According to PBEsol on HSE06 geometries, substitutional Nb on the Hf site paired with F at an interstitial site in baddeleyite-type HfO₂ (charge -1, spin 1/2, about C1 symmetry, nucleus: Hf with 7 O at 2.05 to 2.26 Å, 3.42 Å from the atom with the most spin) (remark: hardly checked against measurements for such a metal; the isotropic part lacks core polarization) has a Hf-177 isotropic HFCC of 9.26 MHz and a ¹⁷⁷Hf dipolar HFC A_dip (A∥ = A_iso + 2A_dip) of 0.78 MHz.